Simulation summary

At the MACE-MPA-0 (machine-learned potential) level, CdCuO₂ (space group P4/mmm, #123) shows an E_form of -0.8 eV per atom.
At the PBE level, TiHfSi4 (space group F222) (remark: doubtful: it includes the strain energy of another functional's geometry) shows an E_form of -0.5 eV per atom.
At the PBE level, PbTiO₂Se (space group Pmm2, #25) shows an E_form of -1.7 eV per atom.
According to vdW-DF-cx, SnGeTi₄O₁₂ (space group C2, #5) has an E_form of -2.6 eV per atom.